Simulation summary

Ca$_2$AgPt$_3$ (space group #166); revTPSS (remark: doubtful: it includes the strain energy of another functional's geometry); ΔE$_f$ -0.67 eV/atom
FePt$_9$Cu$_2$ (space group #123); DFT (PBEsol); ΔE$_f$ -0.14 eV/atom
Mg$_3$CdSn$_2$Se$_6$ (space group #99); MACE-MPA-0 (machine-learned potential) (remark: doubtful: it includes the strain energy of another functional's geometry); ΔE$_f$ -0.56 eV/atom
TaRuCoGa (space group #111); DFT (r2SCAN) (remark: doubtful: it includes the strain energy of another functional's geometry); ΔE$_f$ -0.45 eV/atom
Pb$_3$Sn$_2$CdTe$_6$ (space group #12); DFT (PBEsol) (remark: doubtful: it includes the strain energy of another functional's geometry); ΔE$_f$ -0.34 eV/atom
W2SSe3 (space group Pmm2); rVV10; ΔE$_f$ -0.57 eV/atom
MgSn$_2$Se$_2$Te (space group #42); PET-OMat-S (machine-learned potential); ΔE$_f$ -0.57 eV/atom
Mo$_3$SSe$_5$ (space group #8); rev-vdW-DF2; ΔE$_f$ -0.74 eV/atom